Simulation summary

Task: estimate the GGA-PBEsol result for HoTlSe2 in R-3m.
Answer: net magnetization 0.97 μB per atom

Task: estimate the r2SCAN meta-GGA result for Al2Mo5 in C2/m.
Answer: atomic volume 15.4 A^3/atom

Q: What does r2SCAN meta-GGA give for Hf6ZrTiN2 in P4/mmm (P4/mmm-ordered, unlike-pair fraction 67%)?
A: The atomic volume is 17.9 A^3/atom.

Task: estimate the r2SCAN meta-GGA result for BaNa6Sb in R-3m.
Answer: density of states N(E) averaged over approximately EF ± 0.2 eV 0.498 states/eV per atom